- GaAs, vacancy on the As sublattice adjacent to a C-for-As substitution, charge +1, spin 1/2, about Cs symmetry, nucleus: As with 4 Ga at 2.45 to 2.48 Å, 2.45 Å from the atom with the most spin, mean of 2 alike: DD-PBE0 on HSE06 geometries (remark: this charge is never the stable one; the isotropic part lacks core polarization) isotropic ⁷⁵As hyperfine coupling a 18.6 MHz, axial ⁷⁵As hyperfine coupling b (A∥ = a + 2b) 9.21 MHz